| compound | space group | case | method | remark | surface energy γ [J/m²] |
|---|---|---|---|---|---|
| CNTaW | P-6m2, hexagonal | (11-20)-oriented surface, film thickness 4.4 Å | PET-OMAD-S (machine-learned potential) | - | 3.20 |
| NiPt2Si4 | R-3m, rhombohedral | (11-20)-oriented surface, film thickness 9.4 Å | HSE06 hybrid DFT | doubtful: it includes the strain energy of another functional's geometry | 1.37 |
| NpAsS | P4/nmm | (100) surface, 7.6 Å film | PBEsol+D3(BJ) | doubtful: it includes the strain energy of another functional's geometry | 1.98 |
| Al6P5Sb | C2, monoclinic | (100)-oriented surface, film thickness 17.7 Å | HSE06 hybrid DFT | - | 0.96 |
| Cd2SeTe | P4/nmm, tetragonal | (100)-oriented surface, film thickness 8.3 Å | r2SCAN meta-GGA | - | 0.12 |
| CNbTi | R3m, rhombohedral | (11-20)-oriented surface, film thickness 4.6 Å | DFT (PBEsol) | - | 3.21 |
| OPRhY | P4/nmm, tetragonal | (100)-oriented surface, film thickness 3.9 Å | MACE-MPA-0 (machine-learned potential) | - | 1.01 |
| AsBBaIr2 | I4mm, tetragonal | (100)-oriented surface, film thickness 6.0 Å | r2SCAN meta-GGA | - | 1.34 |
| BeSe2Zn | Pmc21, orthorhombic | (010)-oriented surface, film thickness 13.2 Å | r²SCAN+D3(BJ) | - | 0.63 |
| CaGaGePd2 | P4/nmm, tetragonal | (100)-oriented surface, film thickness 4.2 Å | DFT (PBEsol) | - | 1.08 |
| Co2NiSi4Ti2 | P-3m1, trigonal | (11-20)-oriented surface, film thickness 5.7 Å | DFT (PBEsol) | - | 2.00 |
| Fe3Ti2Zr | P4/mmm, tetragonal | (110)-oriented surface, film thickness 6.3 Å | EAM (force field) | - | 2.01 |